First-principles data

Task: estimate the PBE0-1/3 result for In2Al6As6BiSb (Cm).
Answer: theoretical bandgap energy 1.83 eV

Q: What does r2SCAN+rVV10 give for Ir<sub>3</sub>Si (I4/mcm, tetragonal) (+4.5% (001) biaxial strain, out-of-plane dimension fixed)?
A: The theoretical bandgap energy is 0.00 eV.

Q: What does B1WC give for C<sub>8</sub>H<sub>12</sub>P<sub>4</sub> (P-1, triclinic) (at a pressure of 3 GPa)?
A: The theoretical bandgap energy is 2.77 eV.

Task: estimate the vdW-DF3-opt1 result for LaCu<sub>4</sub>Sn<sub>2</sub> (I4/mcm, tetragonal).
Answer: theoretical bandgap energy 0.00 eV

Task: estimate the PBEsol+DMFT result for LaCrO4 (I4_1/a, No. 88).
Answer: theoretical bandgap energy 0.00 eV

Task: estimate the DFT-LDA result for In<sub>2</sub>PbCl<sub>2</sub>Br<sub>2</sub> (C2/m, monoclinic) (+2.4% (001) biaxial strain, out-of-plane dimension fixed).
Answer: theoretical bandgap energy 1.73 eV

Task: estimate the PBEsol+DMFT result for Ni<sub>3</sub>AuCu<sub>2</sub> (P6/mmm, hexagonal).
Answer: theoretical bandgap energy 0.00 eV

Task: estimate the HISS result for Hf<sub>2</sub>Zr<sub>4</sub>FeSn<sub>2</sub> (Amm2, orthorhombic).
Answer: theoretical bandgap energy 0.00 eV

Q: What does r2SCAN+SOC give for Zr<sub>2</sub>Ta<sub>3</sub>NbN<sub>2</sub> (P4mm, tetragonal) ((001) biaxial strain, ε = +1.6%)?
A: The theoretical bandgap energy is 0.00 eV.

Task: estimate the rVV10 result for BaSrAu<sub>2</sub>S<sub>2</sub>Br<sub>2</sub> (P4mm, tetragonal).
Answer: theoretical bandgap energy 0.00 eV

Q: What does WC give for Ti<sub>3</sub>W<sub>3</sub>Al<sub>2</sub>C<sub>4</sub> (P3m1, trigonal) (+1.6% [0001] uniaxial strain, lateral dimensions fixed)?
A: The theoretical bandgap energy is 0.00 eV.

Q: What does MS0 give for K<sub>4</sub>NiO<sub>4</sub> (C2/m, monoclinic) (ferromagnetic order)?
A: The theoretical bandgap energy is 0.60 eV.

Q: What does HSE06 hybrid DFT give for Fe<sub>6</sub>PtPdNi<sub>2</sub> (P4mm, tetragonal)?
A: The theoretical bandgap energy is 0.00 eV.

Q: What does mBEEF give for FeCo<sub>3</sub>Pd (P2<sub>1</sub>/m, monoclinic)?
A: The theoretical bandgap energy is 0.00 eV.

Q: What does LAK give for HfPdSb (P-62m, hexagonal) (+1% (0001) biaxial strain, out-of-plane dimension fixed)?
A: The theoretical bandgap energy is 0.00 eV.

Q: What does HSE06 hybrid DFT give for Li<sub>3</sub>CeSb<sub>2</sub> (P-3m1, trigonal)?
A: The theoretical bandgap energy is 0.25 eV.

Task: estimate the BEEF-vdW result for TaRh<sub>2</sub> (Immm, orthorhombic).
Answer: theoretical bandgap energy 0.00 eV

Task: estimate the PBEsol+DMFT result for MnGe<sub>2</sub>O<sub>5</sub> (P-1, triclinic) (lattice fixed to that of HgGe<sub>2</sub>O<sub>5</sub>).
Answer: theoretical bandgap energy 3.28 eV

Q: What does WC give for CoGe<sub>4</sub> (P3<sub>1</sub>21, trigonal) (lattice fixed to that of RuGe<sub>4</sub>)?
A: The theoretical bandgap energy is 0.00 eV.

Task: estimate the HSE06 hybrid DFT result for Ba<sub>2</sub>PbZr<sub>3</sub>O<sub>9</sub> (C2, monoclinic) ((100) biaxial strain, ε = +3.6%).
Answer: theoretical bandgap energy 4.56 eV

Task: estimate the N12-SX result for AsAl4B3N8 (P3m1).
Answer: theoretical bandgap energy 1.56 eV

Q: What does HSE06 hybrid DFT give for Zr<sub>8</sub>NiPdGa<sub>2</sub> (P422, tetragonal)?
A: The theoretical bandgap energy is 0.00 eV.

Task: estimate the RS-DDH result for Ge<sub>2</sub>Pb<sub>3</sub>ZnO<sub>6</sub> (P4mm, tetragonal).
Answer: theoretical bandgap energy 2.13 eV

Task: estimate the LMBJ result for Li<sub>2</sub>InGaSe<sub>2</sub>Te<sub>2</sub> (P1, triclinic).
Answer: theoretical bandgap energy 1.06 eV